Relaxed structures from a DFT study of these cases:
- a 2-atom Fe cluster on bare rutile TiO2(110)
- a single Fe adatom on bare rutile TiO2(110)
- a 3-atom Fe cluster on bare rutile TiO2(110)
- a 4-atom Fe cluster on bare rutile TiO2(110)
- a 5-atom Fe cluster on bare rutile TiO2(110)
- a 6-atom Fe cluster on bare rutile TiO2(110)

They can include metastable forms and reference structures, such as a clean host or a free molecule. Learned potentials proposed many of the starting structures, and made any amorphous part.

A slab (Fe5H12O78Ti36, net moment 14.3 μB), relaxed in r2SCAN+rVV10 with the first 54 atoms held:
131
Lattice="10.9719 0 0 3.3121 10.4601 0 0 0 28.6" pbc="T T F"
H 0.693 0.504 2
H 3.074 2.247 2
H 5.455 3.991 2
H 7.836 5.734 2
H 10.216 7.477 2
H 12.597 9.221 2
H 6.2 1.511 2.433
O 2.484 1.582 2.391
O 4.865 3.325 2.391
H 8.581 3.255 2.433
H 10.962 4.998 2.433
O 7.245 5.068 2.391
H 2.371 6.741 2.433
O 9.626 6.812 2.391
H 4.751 8.485 2.433
O 12.007 8.555 2.391
H 7.132 10.228 2.433
O 3.415 10.298 2.391
O 6.676 0.872 3.001
O 9.057 2.615 3.001
O 11.438 4.358 3.001
O 2.846 6.102 3.001
O 5.227 7.845 3.001
O 7.608 9.588 3.001
Ti 0 0 4.27
Ti 5.486 0 4.27
O 9.032 0.152 4.27
O 4.321 1.591 4.27
Ti 2.381 1.743 4.27
Ti 7.867 1.743 4.27
O 11.413 1.895 4.27
O 6.701 3.335 4.27
Ti 4.761 3.487 4.27
Ti 10.247 3.487 4.27
O 2.821 3.639 4.27
O 9.082 5.078 4.27
Ti 1.656 5.23 4.27
Ti 7.142 5.23 4.27
O 5.202 5.382 4.27
O 11.463 6.822 4.27
Ti 4.037 6.973 4.27
Ti 9.523 6.973 4.27
O 7.583 7.125 4.27
O 2.871 8.565 4.27
Ti 6.417 8.717 4.27
Ti 11.903 8.717 4.27
O 9.964 8.869 4.27
O 5.252 10.308 4.27
O 6.676 0.872 5.538
O 9.057 2.615 5.538
O 11.438 4.358 5.538
O 2.846 6.102 5.538
O 5.227 7.845 5.538
O 7.608 9.588 5.538
O 2.4 1.733 6.303
O 4.789 3.482 6.303
O 7.173 5.229 6.297
O 9.543 6.964 6.304
O 11.911 8.699 6.298
O 3.322 10.444 6.304
Ti 1.18 0.843 7.432
Ti 3.617 2.628 7.43
O 8.626 0.704 7.542
O 4.744 1.038 7.531
O 11.016 2.432 7.521
O 2.439 4.186 7.52
Ti 11.453 4.347 7.537
Ti 6.043 4.406 7.498
O 4.809 5.943 7.541
Ti 13.037 9.527 7.499
Ti 7.62 9.581 7.537
O 5.662 9.744 7.531
Ti 6.688 0.881 7.595
Ti 9.072 2.589 7.6
O 7.135 2.767 7.552
O 9.518 4.493 7.579
Ti 2.876 6.086 7.598
Ti 8.377 6.114 7.555
O 11.9 6.237 7.58
O 7.174 7.693 7.568
Ti 5.224 7.844 7.601
Ti 10.705 7.818 7.557
O 3.293 7.987 7.552
O 9.556 9.438 7.569
O 7.127 5.202 8.832
O 9.537 6.968 8.797
O 11.949 8.733 8.834
O 0.029 0.006 8.857
O 2.394 1.738 8.861
O 4.76 3.47 8.857
O 11.537 4.232 9.495
O 7.541 9.691 9.495
O 6.671 0.943 9.559
O 9.094 2.524 9.56
O 2.933 6.046 9.559
O 5.173 7.879 9.561
Ti 2.395 1.736 10.629
Ti 4.77 3.474 10.635
Ti 3.333 10.456 10.636
O 9.09 5.043 10.653
O 11.506 6.811 10.652
O 7.57 7.117 10.655
O 9.987 8.887 10.656
Ti 5.477 0.066 10.756
Ti 10.291 3.407 10.759
Ti 1.733 5.176 10.758
Ti 7.127 5.199 10.776
Ti 9.538 6.965 10.761
Ti 11.95 8.731 10.778
Ti 6.374 8.758 10.76
O 9.137 0.177 11.018
O 4.292 1.595 11.028
O 11.471 1.873 11.033
O 6.627 3.292 11.013
O 2.836 3.585 11.032
O 5.159 5.298 11.016
O 2.946 8.631 11.014
O 5.269 10.345 11.029
Ti 7.883 1.736 11.084
Ti 4.054 6.965 11.084
O 6.751 0.637 12.105
O 9.009 2.834 12.107
O 11.258 4.613 12.06
O 2.664 6.22 12.105
O 5.441 7.709 12.107
O 7.815 9.315 12.06
Fe 9.242 4.963 12.63
Fe 11.529 6.638 12.629
Fe 7.54 7.287 12.632
Fe 9.825 8.959 12.632
Fe 9.534 6.96 13.899

A slab (Fe5H12O78Ti36, net moment 14.5 μB), relaxed in PBEsol with the first 54 atoms held:
131
Lattice="10.9719 0 0 3.3121 10.4601 0 0 0 28.6" pbc="T T F"
H 0.693 0.504 2
H 3.074 2.247 2
H 5.455 3.991 2
H 7.836 5.734 2
H 10.216 7.477 2
H 12.597 9.221 2
H 6.2 1.511 2.433
O 2.484 1.582 2.391
O 4.865 3.325 2.391
H 8.581 3.255 2.433
H 10.962 4.998 2.433
O 7.245 5.068 2.391
H 2.371 6.741 2.433
O 9.626 6.812 2.391
H 4.751 8.485 2.433
O 12.007 8.555 2.391
H 7.132 10.228 2.433
O 3.415 10.298 2.391
O 6.676 0.872 3.001
O 9.057 2.615 3.001
O 11.438 4.358 3.001
O 2.846 6.102 3.001
O 5.227 7.845 3.001
O 7.608 9.588 3.001
Ti 0 0 4.27
Ti 5.486 0 4.27
O 9.032 0.152 4.27
O 4.321 1.591 4.27
Ti 2.381 1.743 4.27
Ti 7.867 1.743 4.27
O 11.413 1.895 4.27
O 6.701 3.335 4.27
Ti 4.761 3.487 4.27
Ti 10.247 3.487 4.27
O 2.821 3.639 4.27
O 9.082 5.078 4.27
Ti 1.656 5.23 4.27
Ti 7.142 5.23 4.27
O 5.202 5.382 4.27
O 11.463 6.822 4.27
Ti 4.037 6.973 4.27
Ti 9.523 6.973 4.27
O 7.583 7.125 4.27
O 2.871 8.565 4.27
Ti 6.417 8.717 4.27
Ti 11.903 8.717 4.27
O 9.964 8.869 4.27
O 5.252 10.308 4.27
O 6.676 0.872 5.538
O 9.057 2.615 5.538
O 11.438 4.358 5.538
O 2.846 6.102 5.538
O 5.227 7.845 5.538
O 7.608 9.588 5.538
O 2.414 1.738 6.293
O 4.766 3.467 6.278
O 7.176 5.218 6.289
O 9.537 6.964 6.315
O 11.926 8.709 6.315
O 3.333 10.447 6.31
Ti 10.727 7.819 7.449
Ti 13.144 9.599 7.449
O 8.645 0.698 7.541
Ti 1.271 0.915 7.487
O 11.009 2.447 7.537
Ti 5.919 4.327 7.459
Ti 8.318 6.038 7.48
O 11.873 6.254 7.532
O 7.178 7.665 7.545
O 3.297 8.014 7.548
O 9.576 9.409 7.542
Ti 6.699 0.862 7.62
O 4.746 0.998 7.59
Ti 3.598 2.596 7.567
Ti 9.069 2.594 7.619
O 7.139 2.755 7.555
O 2.432 4.208 7.572
O 9.51 4.507 7.566
O 4.801 5.944 7.562
Ti 2.846 6.095 7.57
Ti 5.244 7.855 7.601
Ti 7.635 9.551 7.593
O 5.689 9.743 7.556
Ti 11.454 4.335 7.657
O 4.831 3.458 8.742
O 2.34 1.741 8.815
O 7.193 5.229 8.829
O 10.962 0.009 8.874
O 9.562 6.973 8.87
O 11.921 8.701 8.875
O 6.77 0.802 9.546
O 2.748 6.188 9.518
O 5.218 7.92 9.549
O 9.098 2.571 9.563
O 11.434 4.351 9.557
O 7.653 9.471 9.555
O 4.355 1.531 10.604
O 5.234 5.417 10.559
Ti 9.573 6.957 10.647
Ti 11.931 8.684 10.649
Ti 4.815 3.475 10.659
O 2.862 3.642 10.666
Ti 7.182 5.294 10.673
Ti 3.996 7.006 10.725
Ti 14.277 10.447 10.653
Ti 2.429 1.685 10.776
Ti 8.804 10.341 10.789
O 6.799 3.404 10.945
Ti 10.124 3.444 10.948
Ti 12.608 5.184 10.923
Ti 7.85 1.66 11.015
O 9.121 5.119 10.999
O 7.697 7.125 11.021
O 2.857 8.573 11.041
O 10.027 8.825 11.033
O 5.179 10.254 10.997
O 9.03 0.069 11.071
O 11.479 6.833 11.065
Ti 6.396 8.695 11.065
O 11.385 1.798 11.164
O 6.457 1.091 12.119
O 9.013 2.609 12.112
O 11.492 4.226 12.137
O 3.075 5.801 12.079
O 5.329 7.582 12.094
O 7.54 9.794 12.084
Fe 5.096 5.548 12.519
Fe 4.306 1.589 12.574
Fe 3.375 3.75 12.639
Fe 1.335 2.61 12.822
Fe 5.997 3.349 12.803

A slab (Fe5H12O78Ti36, net moment 14.6 μB), relaxed in rev-vdW-DF2 with the first 54 atoms held:
131
Lattice="10.9719 0 0 3.3121 10.4601 0 0 0 28.6" pbc="T T F"
H 0.693 0.504 2
H 3.074 2.247 2
H 5.455 3.991 2
H 7.836 5.734 2
H 10.216 7.477 2
H 12.597 9.221 2
H 6.2 1.511 2.433
O 2.484 1.582 2.391
O 4.865 3.325 2.391
H 8.581 3.255 2.433
H 10.962 4.998 2.433
O 7.245 5.068 2.391
H 2.371 6.741 2.433
O 9.626 6.812 2.391
H 4.751 8.485 2.433
O 12.007 8.555 2.391
H 7.132 10.228 2.433
O 3.415 10.298 2.391
O 6.676 0.872 3.001
O 9.057 2.615 3.001
O 11.438 4.358 3.001
O 2.846 6.102 3.001
O 5.227 7.845 3.001
O 7.608 9.588 3.001
Ti 0 0 4.27
Ti 5.486 0 4.27
O 9.032 0.152 4.27
O 4.321 1.591 4.27
Ti 2.381 1.743 4.27
Ti 7.867 1.743 4.27
O 11.413 1.895 4.27
O 6.701 3.335 4.27
Ti 4.761 3.487 4.27
Ti 10.247 3.487 4.27
O 2.821 3.639 4.27
O 9.082 5.078 4.27
Ti 1.656 5.23 4.27
Ti 7.142 5.23 4.27
O 5.202 5.382 4.27
O 11.463 6.822 4.27
Ti 4.037 6.973 4.27
Ti 9.523 6.973 4.27
O 7.583 7.125 4.27
O 2.871 8.565 4.27
Ti 6.417 8.717 4.27
Ti 11.903 8.717 4.27
O 9.964 8.869 4.27
O 5.252 10.308 4.27
O 6.676 0.872 5.538
O 9.057 2.615 5.538
O 11.438 4.358 5.538
O 2.846 6.102 5.538
O 5.227 7.845 5.538
O 7.608 9.588 5.538
O 2.413 1.74 6.306
O 4.766 3.468 6.297
O 7.169 5.219 6.302
O 9.537 6.966 6.325
O 11.925 8.709 6.325
O 3.332 10.448 6.319
Ti 1.269 0.913 7.502
Ti 5.917 4.324 7.488
Ti 8.319 6.048 7.487
Ti 10.724 7.829 7.476
Ti 13.138 9.604 7.467
O 8.644 0.698 7.568
Ti 6.694 0.867 7.649
O 4.744 1.003 7.613
O 11.011 2.446 7.558
Ti 3.595 2.603 7.591
O 7.136 2.76 7.577
O 2.431 4.206 7.59
O 9.506 4.511 7.585
O 4.802 5.942 7.586
Ti 2.844 6.1 7.583
O 11.872 6.257 7.556
O 7.18 7.663 7.57
Ti 5.242 7.849 7.638
O 3.293 8.015 7.569
O 9.578 9.409 7.567
Ti 7.629 9.557 7.632
O 5.685 9.745 7.581
Ti 9.071 2.6 7.655
Ti 11.453 4.34 7.68
O 2.343 1.741 8.85
O 4.822 3.464 8.796
O 10.959 0.008 8.903
O 7.193 5.223 8.865
O 9.56 6.97 8.904
O 11.918 8.702 8.91
O 6.761 0.808 9.586
O 9.097 2.581 9.605
O 11.425 4.365 9.592
O 2.756 6.183 9.552
O 5.212 7.912 9.589
O 7.654 9.488 9.592
O 4.351 1.539 10.697
Ti 4.802 3.484 10.726
O 2.846 3.637 10.745
Ti 7.193 5.277 10.698
O 5.237 5.42 10.654
Ti 9.564 6.962 10.688
Ti 11.924 8.688 10.693
Ti 14.275 10.443 10.687
Ti 2.419 1.683 10.808
Ti 3.985 7.002 10.784
Ti 8.803 10.349 10.857
O 6.785 3.4 11.023
Ti 10.132 3.438 11.011
Ti 12.592 5.195 10.961
O 5.181 10.257 11.031
O 9.028 0.073 11.113
Ti 7.844 1.659 11.072
O 9.123 5.119 11.058
O 11.476 6.831 11.113
O 7.681 7.123 11.062
O 2.854 8.572 11.092
Ti 6.396 8.685 11.126
O 10.021 8.827 11.089
O 11.378 1.8 11.194
O 3.052 5.83 12.136
O 6.48 1.055 12.18
O 9.015 2.609 12.182
O 11.519 4.207 12.196
O 5.312 7.606 12.172
O 7.536 9.779 12.156
Fe 5.098 5.565 12.648
Fe 4.236 1.591 12.699
Fe 3.356 3.773 12.761
Fe 1.342 2.538 12.935
Fe 5.985 3.355 12.924

A slab (Fe5H12O78Ti36, net moment 14.3 μB), relaxed in PBEsol with the first 54 atoms held:
131
Lattice="10.9719 0 0 3.3121 10.4601 0 0 0 28.6" pbc="T T F"
H 0.693 0.504 2
H 3.074 2.247 2
H 5.455 3.991 2
H 7.836 5.734 2
H 10.216 7.477 2
H 12.597 9.221 2
H 6.2 1.511 2.433
O 2.484 1.582 2.391
O 4.865 3.325 2.391
H 8.581 3.255 2.433
H 10.962 4.998 2.433
O 7.245 5.068 2.391
H 2.371 6.741 2.433
O 9.626 6.812 2.391
H 4.751 8.485 2.433
O 12.007 8.555 2.391
H 7.132 10.228 2.433
O 3.415 10.298 2.391
O 6.676 0.872 3.001
O 9.057 2.615 3.001
O 11.438 4.358 3.001
O 2.846 6.102 3.001
O 5.227 7.845 3.001
O 7.608 9.588 3.001
Ti 0 0 4.27
Ti 5.486 0 4.27
O 9.032 0.152 4.27
O 4.321 1.591 4.27
Ti 2.381 1.743 4.27
Ti 7.867 1.743 4.27
O 11.413 1.895 4.27
O 6.701 3.335 4.27
Ti 4.761 3.487 4.27
Ti 10.247 3.487 4.27
O 2.821 3.639 4.27
O 9.082 5.078 4.27
Ti 1.656 5.23 4.27
Ti 7.142 5.23 4.27
O 5.202 5.382 4.27
O 11.463 6.822 4.27
Ti 4.037 6.973 4.27
Ti 9.523 6.973 4.27
O 7.583 7.125 4.27
O 2.871 8.565 4.27
Ti 6.417 8.717 4.27
Ti 11.903 8.717 4.27
O 9.964 8.869 4.27
O 5.252 10.308 4.27
O 6.676 0.872 5.538
O 9.057 2.615 5.538
O 11.438 4.358 5.538
O 2.846 6.102 5.538
O 5.227 7.845 5.538
O 7.608 9.588 5.538
O 2.4 1.733 6.307
O 4.791 3.483 6.307
O 7.175 5.229 6.3
O 9.544 6.963 6.306
O 11.911 8.698 6.301
O 3.322 10.443 6.308
Ti 1.182 0.84 7.432
Ti 3.621 2.626 7.432
O 8.624 0.704 7.539
O 4.745 1.039 7.528
O 11.016 2.433 7.516
O 2.439 4.187 7.516
Ti 6.046 4.409 7.498
O 4.81 5.945 7.539
Ti 13.035 9.527 7.499
O 5.662 9.744 7.529
Ti 6.686 0.884 7.605
Ti 9.075 2.588 7.609
O 7.136 2.768 7.551
Ti 11.456 4.343 7.556
O 9.515 4.494 7.579
Ti 2.877 6.083 7.605
Ti 8.383 6.114 7.553
O 11.9 6.24 7.579
O 7.173 7.691 7.567
Ti 5.222 7.846 7.608
Ti 10.705 7.814 7.556
O 3.291 7.987 7.552
O 9.559 9.438 7.567
Ti 7.623 9.578 7.556
O 7.125 5.203 8.837
O 9.537 6.969 8.795
O 11.949 8.735 8.838
O 0.031 0.007 8.859
O 2.395 1.738 8.863
O 4.758 3.47 8.858
O 11.54 4.23 9.49
O 7.54 9.692 9.49
O 6.669 0.946 9.552
O 9.099 2.516 9.553
O 2.939 6.04 9.552
O 5.169 7.882 9.554
Ti 2.397 1.734 10.632
Ti 4.771 3.473 10.636
O 9.088 5.039 10.63
O 11.51 6.812 10.63
O 7.568 7.114 10.633
O 9.99 8.888 10.633
Ti 3.335 10.456 10.636
Ti 5.484 0.063 10.771
Ti 10.286 3.406 10.773
Ti 1.737 5.18 10.77
Ti 7.127 5.197 10.769
Ti 9.539 6.964 10.761
Ti 6.373 8.749 10.772
Ti 11.951 8.729 10.771
O 9.134 0.166 11.017
O 4.293 1.598 11.034
O 11.473 1.869 11.04
O 6.632 3.3 11.009
O 2.84 3.583 11.039
O 5.17 5.298 11.015
O 2.938 8.629 11.01
O 5.266 10.345 11.035
Ti 7.884 1.734 11.074
Ti 4.055 6.964 11.075
O 6.761 0.636 12.094
O 9.003 2.834 12.094
O 11.251 4.624 12.058
O 2.667 6.227 12.093
O 5.439 7.701 12.095
O 7.826 9.303 12.059
Fe 9.27 5.002 12.577
Fe 11.488 6.626 12.577
Fe 7.589 7.3 12.579
Fe 9.805 8.922 12.579
Fe 9.539 6.961 13.825

A slab (Fe5H12O78Ti36, net moment 14.4 μB), relaxed in rev-vdW-DF2 with the first 54 atoms held:
131
Lattice="10.9719 0 0 3.3121 10.4601 0 0 0 28.6" pbc="T T F"
H 0.693 0.504 2
H 3.074 2.247 2
H 5.455 3.991 2
H 7.836 5.734 2
H 10.216 7.477 2
H 12.597 9.221 2
H 6.2 1.511 2.433
O 2.484 1.582 2.391
O 4.865 3.325 2.391
H 8.581 3.255 2.433
H 10.962 4.998 2.433
O 7.245 5.068 2.391
H 2.371 6.741 2.433
O 9.626 6.812 2.391
H 4.751 8.485 2.433
O 12.007 8.555 2.391
H 7.132 10.228 2.433
O 3.415 10.298 2.391
O 6.676 0.872 3.001
O 9.057 2.615 3.001
O 11.438 4.358 3.001
O 2.846 6.102 3.001
O 5.227 7.845 3.001
O 7.608 9.588 3.001
Ti 0 0 4.27
Ti 5.486 0 4.27
O 9.032 0.152 4.27
O 4.321 1.591 4.27
Ti 2.381 1.743 4.27
Ti 7.867 1.743 4.27
O 11.413 1.895 4.27
O 6.701 3.335 4.27
Ti 4.761 3.487 4.27
Ti 10.247 3.487 4.27
O 2.821 3.639 4.27
O 9.082 5.078 4.27
Ti 1.656 5.23 4.27
Ti 7.142 5.23 4.27
O 5.202 5.382 4.27
O 11.463 6.822 4.27
Ti 4.037 6.973 4.27
Ti 9.523 6.973 4.27
O 7.583 7.125 4.27
O 2.871 8.565 4.27
Ti 6.417 8.717 4.27
Ti 11.903 8.717 4.27
O 9.964 8.869 4.27
O 5.252 10.308 4.27
O 6.676 0.872 5.538
O 9.057 2.615 5.538
O 11.438 4.358 5.538
O 2.846 6.102 5.538
O 5.227 7.845 5.538
O 7.608 9.588 5.538
O 2.401 1.731 6.319
O 4.79 3.482 6.319
O 7.175 5.228 6.312
O 9.544 6.963 6.319
O 11.912 8.697 6.313
O 3.324 10.442 6.319
Ti 1.183 0.843 7.456
O 11.018 2.431 7.539
Ti 3.618 2.626 7.456
O 2.44 4.184 7.538
Ti 6.045 4.401 7.514
Ti 13.043 9.525 7.514
O 8.629 0.701 7.564
Ti 6.689 0.876 7.638
O 4.744 1.037 7.55
Ti 9.074 2.587 7.643
O 7.135 2.767 7.575
Ti 11.455 4.344 7.564
O 9.516 4.495 7.601
O 4.811 5.939 7.564
Ti 2.878 6.083 7.638
Ti 8.382 6.113 7.573
O 11.898 6.24 7.601
O 7.177 7.688 7.59
Ti 5.228 7.841 7.643
Ti 10.706 7.815 7.577
O 3.292 7.988 7.576
O 9.56 9.434 7.59
Ti 7.619 9.583 7.565
O 5.663 9.744 7.551
O 9.537 6.967 8.835
O 0.034 0.008 8.894
O 2.395 1.737 8.902
O 4.757 3.467 8.893
O 7.127 5.201 8.869
O 11.95 8.732 8.87
O 11.541 4.229 9.53
O 7.541 9.691 9.531
O 6.668 0.937 9.593
O 9.101 2.525 9.594
O 2.93 6.041 9.592
O 5.179 7.88 9.595
Ti 2.397 1.734 10.68
Ti 4.768 3.47 10.679
O 9.09 5.039 10.694
O 11.509 6.81 10.693
O 7.57 7.115 10.697
O 9.989 8.887 10.696
Ti 3.338 10.458 10.679
Ti 5.479 0.057 10.818
Ti 10.293 3.412 10.822
Ti 1.73 5.176 10.818
Ti 7.123 5.193 10.8
Ti 9.54 6.963 10.806
Ti 11.956 8.732 10.803
Ti 6.382 8.753 10.823
O 9.132 0.168 11.061
O 4.296 1.594 11.09
Ti 7.885 1.734 11.142
O 11.471 1.871 11.096
O 6.636 3.297 11.056
O 2.839 3.585 11.094
O 5.168 5.301 11.06
Ti 4.056 6.964 11.142
O 2.939 8.625 11.057
O 5.269 10.341 11.092
O 11.255 4.62 12.12
O 7.823 9.306 12.121
O 6.758 0.642 12.167
O 9.007 2.826 12.168
O 2.673 6.22 12.166
O 5.434 7.705 12.169
Fe 9.239 4.986 12.674
Fe 11.514 6.65 12.673
Fe 7.566 7.275 12.675
Fe 9.835 8.937 12.675
Fe 9.54 6.961 13.94

A slab (Fe6H12O78Ti36, net moment 16 μB), relaxed in r2SCAN+rVV10 with the first 54 atoms held:
132
Lattice="10.9719 0 0 3.3121 10.4601 0 0 0 28.6" pbc="T T F"
H 0.693 0.504 2
H 3.074 2.247 2
H 5.455 3.991 2
H 7.836 5.734 2
H 10.216 7.477 2
H 12.597 9.221 2
H 6.2 1.511 2.433
O 2.484 1.582 2.391
O 4.865 3.325 2.391
H 8.581 3.255 2.433
H 10.962 4.998 2.433
O 7.245 5.068 2.391
H 2.371 6.741 2.433
O 9.626 6.812 2.391
H 4.751 8.485 2.433
O 12.007 8.555 2.391
H 7.132 10.228 2.433
O 3.415 10.298 2.391
O 6.676 0.872 3.001
O 9.057 2.615 3.001
O 11.438 4.358 3.001
O 2.846 6.102 3.001
O 5.227 7.845 3.001
O 7.608 9.588 3.001
Ti 0 0 4.27
Ti 5.486 0 4.27
O 9.032 0.152 4.27
O 4.321 1.591 4.27
Ti 2.381 1.743 4.27
Ti 7.867 1.743 4.27
O 11.413 1.895 4.27
O 6.701 3.335 4.27
Ti 4.761 3.487 4.27
Ti 10.247 3.487 4.27
O 2.821 3.639 4.27
O 9.082 5.078 4.27
Ti 1.656 5.23 4.27
Ti 7.142 5.23 4.27
O 5.202 5.382 4.27
O 11.463 6.822 4.27
Ti 4.037 6.973 4.27
Ti 9.523 6.973 4.27
O 7.583 7.125 4.27
O 2.871 8.565 4.27
Ti 6.417 8.717 4.27
Ti 11.903 8.717 4.27
O 9.964 8.869 4.27
O 5.252 10.308 4.27
O 6.676 0.872 5.538
O 9.057 2.615 5.538
O 11.438 4.358 5.538
O 2.846 6.102 5.538
O 5.227 7.845 5.538
O 7.608 9.588 5.538
O 2.411 1.74 6.299
O 4.803 3.49 6.311
O 7.145 5.204 6.312
O 9.536 6.955 6.3
O 11.917 8.7 6.31
O 3.327 10.444 6.305
Ti 1.239 0.881 7.424
Ti 10.687 7.811 7.448
O 8.638 0.696 7.53
O 11.023 2.444 7.53
Ti 9.086 2.593 7.54
Ti 3.658 2.654 7.488
Ti 8.295 6.042 7.5
Ti 5.258 7.835 7.539
O 3.288 8.001 7.543
O 9.565 9.417 7.545
Ti 13.115 9.556 7.461
O 5.677 9.745 7.543
Ti 6.696 0.853 7.577
O 4.753 1.014 7.568
O 7.138 2.748 7.591
O 2.422 4.201 7.554
Ti 5.975 4.349 7.621
O 9.516 4.497 7.568
O 4.797 5.949 7.577
Ti 2.848 6.086 7.574
O 11.885 6.252 7.562
O 7.178 7.686 7.554
Ti 11.452 4.351 7.665
Ti 7.622 9.589 7.664
O 2.367 1.719 8.837
O 4.745 3.457 8.84
O 7.19 5.243 8.837
O 9.552 6.98 8.85
O 11.921 8.714 8.87
O 3.325 10.454 8.859
O 9.153 2.541 9.517
O 5.213 7.921 9.516
O 6.726 0.785 9.552
O 11.474 4.333 9.569
O 2.808 6.139 9.55
O 7.62 9.591 9.568
Ti 2.373 1.715 10.613
Ti 9.568 6.984 10.648
Ti 11.912 8.703 10.648
Ti 3.325 10.449 10.632
Ti 7.962 1.68 10.692
O 6.683 3.276 10.722
O 5.17 5.348 10.726
Ti 4.026 7.055 10.688
Ti 4.702 3.422 10.812
Ti 7.119 5.183 10.803
O 4.23 1.529 10.943
Ti 10.343 3.469 10.942
O 9.179 5.121 10.907
O 7.67 7.167 10.916
Ti 6.449 8.782 10.941
O 9.085 0.12 11.024
O 11.419 1.824 11.033
O 2.76 3.538 10.955
O 11.505 6.869 11.025
O 2.879 8.594 11.016
O 10.044 8.864 11.034
O 5.208 10.304 11.024
Ti 1.69 5.239 11.06
Ti 8.839 10.459 11.059
O 6.65 1.044 12.106
O 8.904 2.819 12.083
O 11.427 4.37 12.123
O 3.029 5.998 12.104
O 5.394 7.608 12.084
O 7.637 9.541 12.122
Fe 6.636 2.955 12.683
Fe 4.857 5.426 12.683
Fe 8.575 4.723 12.804
Fe 7.128 6.729 12.816
Fe 4.711 3.446 13.857
Fe 6.672 4.86 14.188

A slab (Fe6H12O78Ti36, net moment 16.6 μB), relaxed in r2SCAN+rVV10 with the first 54 atoms held:
132
Lattice="10.9719 0 0 3.3121 10.4601 0 0 0 28.6" pbc="T T F"
H 0.693 0.504 2
H 3.074 2.247 2
H 5.455 3.991 2
H 7.836 5.734 2
H 10.216 7.477 2
H 12.597 9.221 2
H 6.2 1.511 2.433
O 2.484 1.582 2.391
O 4.865 3.325 2.391
H 8.581 3.255 2.433
H 10.962 4.998 2.433
O 7.245 5.068 2.391
H 2.371 6.741 2.433
O 9.626 6.812 2.391
H 4.751 8.485 2.433
O 12.007 8.555 2.391
H 7.132 10.228 2.433
O 3.415 10.298 2.391
O 6.676 0.872 3.001
O 9.057 2.615 3.001
O 11.438 4.358 3.001
O 2.846 6.102 3.001
O 5.227 7.845 3.001
O 7.608 9.588 3.001
Ti 0 0 4.27
Ti 5.486 0 4.27
O 9.032 0.152 4.27
O 4.321 1.591 4.27
Ti 2.381 1.743 4.27
Ti 7.867 1.743 4.27
O 11.413 1.895 4.27
O 6.701 3.335 4.27
Ti 4.761 3.487 4.27
Ti 10.247 3.487 4.27
O 2.821 3.639 4.27
O 9.082 5.078 4.27
Ti 1.656 5.23 4.27
Ti 7.142 5.23 4.27
O 5.202 5.382 4.27
O 11.463 6.822 4.27
Ti 4.037 6.973 4.27
Ti 9.523 6.973 4.27
O 7.583 7.125 4.27
O 2.871 8.565 4.27
Ti 6.417 8.717 4.27
Ti 11.903 8.717 4.27
O 9.964 8.869 4.27
O 5.252 10.308 4.27
O 6.676 0.872 5.538
O 9.057 2.615 5.538
O 11.438 4.358 5.538
O 2.846 6.102 5.538
O 5.227 7.845 5.538
O 7.608 9.588 5.538
O 2.424 1.748 6.284
O 4.79 3.487 6.319
O 7.134 5.203 6.296
O 9.534 6.959 6.295
O 11.922 8.706 6.303
O 3.332 10.451 6.296
Ti 1.266 0.91 7.425
Ti 10.7 7.815 7.431
Ti 13.125 9.589 7.443
O 8.643 0.693 7.539
Ti 6.689 0.868 7.547
O 11.02 2.445 7.542
Ti 3.651 2.649 7.542
Ti 8.277 6.034 7.461
Ti 2.858 6.091 7.539
O 11.877 6.259 7.546
O 3.29 8.011 7.539
O 9.571 9.409 7.535
O 4.749 1.008 7.578
Ti 9.085 2.603 7.6
O 7.135 2.748 7.582
O 2.42 4.206 7.568
Ti 5.947 4.338 7.618
Ti 11.444 4.357 7.649
O 9.503 4.498 7.552
O 4.796 5.952 7.585
O 7.177 7.678 7.551
Ti 5.236 7.853 7.638
Ti 7.623 9.561 7.599
O 5.687 9.752 7.558
O 2.367 1.742 8.794
O 7.186 5.234 8.813
O 9.551 6.977 8.831
O 3.326 10.439 8.836
O 4.768 3.468 8.86
O 11.919 8.712 8.857
O 6.718 0.809 9.529
O 2.804 6.168 9.518
O 9.129 2.567 9.563
O 11.4 4.373 9.565
O 5.223 7.915 9.57
O 7.647 9.513 9.577
Ti 2.283 1.713 10.631
Ti 9.562 6.985 10.604
Ti 11.909 8.731 10.627
Ti 3.311 10.429 10.606
O 4.293 1.534 10.806
Ti 7.943 1.733 10.816
O 6.724 3.306 10.766
O 2.82 3.621 10.777
Ti 7.196 5.297 10.751
O 5.194 5.377 10.751
Ti 4.006 7.011 10.831
Ti 8.837 10.413 10.787
Ti 4.787 3.451 10.899
Ti 1.689 5.325 10.874
O 9.071 0.116 10.985
O 11.362 1.82 10.959
Ti 10.288 3.54 11.019
O 9.19 5.167 10.978
O 11.478 6.87 11.02
O 7.701 7.174 10.989
O 2.849 8.585 11.021
O 10.019 8.844 10.989
O 5.197 10.299 10.991
Ti 6.441 8.709 11.06
O 2.939 6.004 12.04
O 6.731 0.818 12.076
O 8.89 2.804 12.124
O 11.637 4.192 12.136
O 5.342 7.606 12.128
O 7.514 9.787 12.151
Fe 2.463 3.304 12.704
Fe 7.144 3.715 12.732
Fe 5.577 5.592 12.695
Fe 3.851 1.28 12.799
Fe 6.029 1.737 13.505
Fe 4.672 3.555 13.639
